{"formula": "rutile GeO2 with 2.8 substitutions per nm² (2 Br for one O) on its originally clean (110) facet", "case": "reaction O(surface) + 2 HBr(g) → 2 Br(surface) + H2O(g), 1.07 nm² cell", "xc": "RPBE//r2SCAN+rVV10", "remark": "not checked against measurements; sensitive to the slab's thickness", "average reaction energy from zero to this coverage [eV]": -0.12, "incremental reaction energy, averaged from 1.9 per nm² up to this coverage [eV]": 0.45}
{"formula": "H-terminated Ge(110) (one H per top Ge atom) with 2.9 HCl per nm² adsorbed", "case": "reaction HCl(g) → HCl(surface, split or whole), 1.36 nm² cell", "xc": "HSE06//r2SCAN+rVV10", "remark": "r2SCAN+rVV10 missed its lab check on metals; a rebuilt layer, which a real surface needn't reach", "average reaction energy from zero to this coverage [eV]": -0.07, "incremental reaction energy, averaged from 2.2 per nm² up to this coverage [eV]": 0.16}
{"formula": "GaAs(110) surface carrying 1.5 adsorbed fluorine atoms per nm², with no adsorbates beforehand", "case": "reaction F(g) → F(surface), 1.35 nm² cell", "xc": "HSE06//r2SCAN+rVV10", "remark": "r2SCAN+rVV10 missed its lab check on metals; a rebuilt layer, which a real surface needn't reach", "average reaction energy from zero to this coverage [eV]": -3.85}
{"formula": "OH-covered bixbyite-type Y2O3(111) with 3.1 nm⁻² bridge-bonded OH, after one-for-one Br-for-OH exchange of 3.1 OH nm⁻²", "case": "reaction OH(surface) + HBr(g) → Br(surface) + H2O(g), 1.94 nm² cell", "xc": "RPBE//r2SCAN+rVV10", "remark": "not checked against measurements", "average reaction energy from zero to this coverage [eV]": -0.56, "incremental reaction energy, averaged from 2.1 per nm² up to this coverage [eV]": -0.08}
{"formula": "initially bare Si(111), with adatoms and rest atoms (2×2), after adsorbing 11.7 Cl per nm²", "case": "reaction HCl(g) → Cl(surface) + 1/2 H2(g), 1.53 nm² cell", "xc": "RPBE//r2SCAN+rVV10", "remark": "r2SCAN+rVV10 missed its lab check on metals; a rebuilt layer, which a real surface needn't reach", "average reaction energy from zero to this coverage [eV]": -0.95}
{"formula": "AlN(0001), with three F for every four top Al atoms, after adsorbing 6.0 HF per nm²", "case": "reaction HF(g) → HF(surface, split or whole), 1.00 nm² cell", "xc": "(RPA+rSE)@PBEsol//r2SCAN+rVV10", "remark": "not checked against measurements; a rebuilt layer, which a real surface needn't reach; the polar slab has an unscreened field", "average reaction energy from zero to this coverage [eV]": -2.16}
{"formula": "NH2/H-terminated GaN(10-10) (NH2 on every top Ga, H on every top N) with 6.1 HF nm⁻² adsorbed", "case": "reaction HF(g) → HF(surface, split or whole), 0.99 nm² cell", "xc": "r2SCAN+rVV10", "remark": "not checked against measurements", "average reaction energy from zero to this coverage [eV]": -1.42, "incremental reaction energy, averaged from 4.1 per nm² up to this coverage [eV]": -1.43}
{"formula": "rutile SnO2 with 1.6 substitutions per nm² (2 Br for one O) on its originally clean (110) facet", "case": "reaction O(surface) + Br2(g) → 2 Br(surface) + 1/2 O2(g), 1.29 nm² cell", "xc": "r2SCAN+rVV10", "remark": "not checked against measurements; sensitive to the slab's thickness", "average reaction energy from zero to this coverage [eV]": -1.12}
{"formula": "diamond(100)(2×1) + 15.8 Cl/nm², adsorbed on the bare symmetric-dimer surface", "case": "reaction 1/2 Cl2(g) → Cl(surface), 1.01 nm² cell", "xc": "rev-vdW-DF2//r2SCAN+rVV10", "remark": "r2SCAN+rVV10 missed its lab check on metals; a rebuilt layer, which a real surface needn't reach; r2SCAN+rVV10's magnetism here may be an artefact", "average reaction energy from zero to this coverage [eV]": -0.91, "incremental reaction energy, averaged from 11.9 per nm² up to this coverage [eV]": 0.21}
{"formula": "4H-SiC(0001), with one H on each top Si atom, after adsorbing 6.1 HCl per nm²", "case": "reaction HCl(g) → HCl(surface, split or whole), 0.98 nm² cell", "xc": "HSE06//r2SCAN+rVV10", "remark": "r2SCAN+rVV10 missed its lab check on metals; a rebuilt layer, which a real surface needn't reach; on the hexagonally stacked one of this polytype's two terraces", "average reaction energy from zero to this coverage [eV]": -0.43, "incremental reaction energy, averaged from 4.1 per nm² up to this coverage [eV]": -0.40}
{"formula": "restructured low-cristobalite SiO2(101) carrying NH2, after exchanging 4.9 NH2 nm⁻² for F", "case": "reaction NH2(surface) + HF(g) → F(surface) + NH3(g), 1.63 nm² cell", "xc": "RPBE//r2SCAN+rVV10", "remark": "not checked against measurements; a rebuilt layer, which a real surface needn't reach; the surface is metastable, as it has a lower form", "average reaction energy from zero to this coverage [eV]": -0.83, "incremental reaction energy, averaged from 3.7 per nm² up to this coverage [eV]": -0.63}
{"formula": "clean Rh(111) surface after uptake of 8.0 S atoms/nm²", "case": "reaction S(g) → S(surface), 0.75 nm² cell", "xc": "r2SCAN+rVV10", "remark": "this method missed its lab check; r2SCAN+rVV10's magnetism here may be an artefact", "average reaction energy from zero to this coverage [eV]": -5.14}
{"formula": "clean Ir(111) surface after uptake of 11.8 O atoms/nm²", "case": "reaction H2O(g) → O(surface) + H2(g), 0.76 nm² cell", "xc": "rev-vdW-DF2//r2SCAN+rVV10", "remark": "r2SCAN+rVV10 missed its lab check; a rebuilt layer, which a real surface needn't reach", "average reaction energy from zero to this coverage [eV]": 0.99}
{"formula": "hydroxylated (111) face of MgO with bromine in place of 13.1 of the original 13.1 bridge-bonded OH groups per square nanometer", "case": "reaction OH(surface) + HBr(g) → Br(surface) + H2O(g), 0.92 nm² cell", "xc": "RPBE//r2SCAN+rVV10", "remark": "not checked against measurements; a rebuilt layer, which a real surface needn't reach", "average reaction energy from zero to this coverage [eV]": 0.18, "incremental reaction energy, averaged from 9.8 per nm² up to this coverage [eV]": 0.16}
{"formula": "clean Nb(110) surface after uptake of 3.3 N atoms/nm²", "case": "reaction N(g) → N(surface), 0.92 nm² cell", "xc": "r2SCAN+rVV10", "remark": "this method missed its lab check", "average reaction energy from zero to this coverage [eV]": -7.91}
{"formula": "fluorinated anatase TiO2(101) (5.2 nm⁻² terminal F, 5.2 nm⁻² bridging F) after O→F exchange of 2.6 O nm⁻², 2 F per O", "case": "reaction O(surface) + F2(g) → 2 F(surface) + 1/2 O2(g), 1.16 nm² cell", "xc": "rev-vdW-DF2//r2SCAN+rVV10", "remark": "not checked against measurements; a rebuilt layer, which a real surface needn't reach", "average reaction energy from zero to this coverage [eV]": -3.68}
{"formula": "initially bare W(110), after adsorbing 4.7 N per nm²", "case": "reaction NH3(g) → N(surface) + 3/2 H2(g), 0.85 nm² cell", "xc": "rev-vdW-DF2//r2SCAN+rVV10", "remark": "r2SCAN+rVV10 missed its lab check", "average reaction energy from zero to this coverage [eV]": -1.14}
{"formula": "initially bare InP(110), after adsorbing 4.1 O per nm²", "case": "reaction 1/2 O2(g) → O(surface), 1.47 nm² cell", "xc": "rev-vdW-DF2//r2SCAN+rVV10", "remark": "r2SCAN+rVV10 missed its lab check on metals; a rebuilt layer, which a real surface needn't reach", "average reaction energy from zero to this coverage [eV]": -2.97, "incremental reaction energy, averaged from 2.0 per nm² up to this coverage [eV]": -3.15}
{"formula": "OH/NH-terminated β-Si3N4(0001) (6.0/6.0 per nm²) after swapping 4.0 OH per nm² for Br", "case": "reaction OH(surface) + HBr(g) → Br(surface) + H2O(g), 1.50 nm² cell", "xc": "rev-vdW-DF2//r2SCAN+rVV10", "remark": "not checked against measurements; the starting surface has a lower form", "average reaction energy from zero to this coverage [eV]": 0.30, "incremental reaction energy, averaged from 2.0 per nm² up to this coverage [eV]": 0.30}
{"formula": "ZrN(100) surface carrying 28.6 adsorbed fluorine atoms per nm², with no adsorbates beforehand", "case": "reaction HF(g) → F(surface) + 1/2 H2(g), 0.84 nm² cell", "xc": "rev-vdW-DF2//r2SCAN+rVV10", "remark": "not checked against measurements; a rebuilt layer, which a real surface needn't reach; its electronic state is in doubt; the slab may be too thin", "average reaction energy from zero to this coverage [eV]": -1.33}
{"formula": "clean TiO2-terminated tetragonal SrTiO3(001) surface after substitution of 2.5 O nm⁻² by 2 F each", "case": "reaction O(surface) + F2(g) → 2 F(surface) + 1/2 O2(g), 1.21 nm² cell", "xc": "HSE06//r2SCAN+rVV10", "remark": "not checked against measurements", "average reaction energy from zero to this coverage [eV]": -5.58}
{"formula": "rearranged, initially bare m-ZrO2(001) slab with O replaced at an areal density of 2.8 nm⁻² by 2 F per O", "case": "reaction O(surface) + 2 HF(g) → 2 F(surface) + H2O(g), 1.07 nm² cell", "xc": "r2SCAN+rVV10", "remark": "not checked against measurements", "average reaction energy from zero to this coverage [eV]": -2.84, "incremental reaction energy, averaged from 0.9 per nm² up to this coverage [eV]": -2.73}
{"formula": "HfN(100) surface carrying 1.2 adsorbed fluorine atoms per nm², with no adsorbates beforehand", "case": "reaction HF(g) → F(surface) + 1/2 H2(g), 0.81 nm² cell", "xc": "rev-vdW-DF2//r2SCAN+rVV10", "remark": "not checked against measurements", "average reaction energy from zero to this coverage [eV]": -2.45}
{"formula": "clean Ag(111) surface after uptake of 6.9 F atoms/nm²", "case": "reaction 1/2 F2(g) → F(surface), 0.86 nm² cell", "xc": "rev-vdW-DF2//r2SCAN+rVV10", "remark": "r2SCAN+rVV10 missed its lab check", "average reaction energy from zero to this coverage [eV]": -2.39, "incremental reaction energy, averaged from 4.6 per nm² up to this coverage [eV]": -2.14}